First-principles data

1. monoclinic Sr2InTaN4 (strontium indium tantalum nitride) (C2/m, No. 12): PET-MAD-S 1.6+D3(BJ) (machine-learned potential) mean atomic volume 14 Å³/atom
2. CdI2-type platinum dioxide, (0001) in-plane biaxial strain of +3.6%, no out-of-plane cell relaxation: PBE0@PBE calculated min. direct gap 3.909 eV